DFT results

With MACE-MPA-0+D3(BJ) (machine-learned potential), we obtain for Sc3Cd2InO8 (Cm) an arithmetic mean of the Voigt and Reuss shear moduli of 32.40 GPa, a VRH Young's modulus of 90.11 GPa and a Hill-averaged Poisson ratio of 0.391.
Calculations on a neutral Ni vacancy in AgNiPtO$_4$ (Imma, orthorhombic) (28-site supercell, all Δμ = 0 relative to the elemental phases) with r2SCAN meta-GGA (remark: doubtful) yield a formation enthalpy of 4.26 eV.
Calculations on a neutral S vacancy (next to 1 Nb and 2 V) in a sheet of VMoNbS$_6$ (calculated in a cell of 27 atoms) with HISS (remark: doubtful: the k-points may have missed a band edge, or a crossing of bands) yield a CBM depth below vacuum of 5.77 eV.
With PET-OMAD-S (machine-learned potential), we obtain for a Rh atom occupying an Al lattice site in purple plague (AuAl$_2$) (Fm-3m, cubic) (1 out of 32) a substitution energy of 0.91 eV.